Task: estimate the r²SCAN + T-matrix and Boltzmann transport result for C on Be's site in wurtzite BeO (space group P63mc) (charge -4, C relaxed off the site, like an interstitial beside a vacancy, no free-carrier scattering, 1e20 defects/cm³, averaged over directions) (remark: this method missed its lab check on dopants that give free carriers; the defect's scattering is probably a little low).
Answer: reduction of the lattice thermal conductivity at 300 K 74 % and added thermal resistivity at 300 K 8.0 m K/kW

Q: What does rev-vdW-DF2 give for SiH$_{3}$ on H-covered Ru(0001) (θ_H = 1 ML, fcc hollows) (molecular adsorbate, areal density 0.99 nm⁻²) (remark: not checked against measurements; a bond of the surface opens)?
A: The adsorption energy (negative if bound) is -1.83 eV.

Task: estimate the r2SCAN result for tin substituted for nickel at the (110) twin boundary in MnP-structured NiSi (most compressed Ni substitutional site, solute coverage 1/0.68 nm⁻²) (remark: not checked against measurements).
Answer: segregation energy from a substitutional site in bulk NiSi (negative if bound) -0.19 eV

Q: What does r²SCAN ΔSCF on r²SCAN+rVV10 geometries give for a C atom (bonded to 2 O and C, and to Si of the surface) of intact adsorbed CF3COOH on pristine C54 TiSi$_{2}$(001) (coverage 0.64 × 10¹⁴ cm⁻²) (remark: its lab check passed, but had no case like this; the thin slab distorts; the surface is metastable, as it has a lower form)?
A: The core-level C 1s binding energy (from the Fermi level, calibrated to one measured line) is 287.72 eV.

Q: What does r2SCAN give for a Ga atom (with a share of the trapped electrons; neighbours O at 1.90, 1.93 and 1.94 Å; nearest metal Zn at 2.49 Å; 3.8 Å from the defect) at an O vacancy (charge 0; the missing O was bonded to 2 Ga and 1 Zn; nearest metals Ga at 2.3 Å, Zn at 2.7 Å, Ga at 3.1 Å, Ga at 3.2 Å and Zn at 3.5 Å) in amorphous InGaZnO$_{4}$ (remark: a learned potential made the glass; includes a lasting rearrangement of the glass)?
A: The gain of s electrons in the atom's sphere (relative to the same atom without the defect) is 0.10.

Task: estimate the rev-vdW-DF2 result for an ordered monolayer of the phosphonic acid C10H6F17O3P (R-PO(OH)2 → RPO3H* + ½ H2, R = 1H,1H,2H,2H-perfluorodecyl) on pristine (111) facet of Au (2.29 molecules per square nanometre, with 1 in the computational cell) (remark: not checked against measurements; without the herringbone reconstruction).
Answer: reaction energy per molecule (from the uncoated surface and the gas, negative if favourable) -1.00 eV, reaction energy per area (from the uncoated surface and the gas, negative if favourable) -2.3 eV/nm² and work function of the uncoated surface 5.48 eV

Task: estimate the HSE06 (relaxed in HSE06) result for a-In-Zn-O (In:Zn = 1:2) containing an H_i defect (remark: a learned potential made the glass; probably too shallow; leaves out levels buried in the valence band; some of its traps are shallow in r2SCAN, and may ionise in a larger cell).
Answer: standard deviation over sites of the filled Kohn-Sham level of H (charge -1) 0.24 eV

Task: estimate the HSE06 result for Ta$_\text{i}$ in cubic TiSrO$_{3}$ (remark: this charge state isn't settled).
Answer: distance from the Ta atom to its nearest neighbour, O (charge +5) 1.82 Å